Simulation summary

Ge2TeSe [R3m] by r2SCAN+rVV10 → mean atomic volume 25.1 Å^3/atom
orthorhombic TlRbF2 [No. 59] by DFT-r2SCAN → mean atomic volume 21.8 Å^3/atom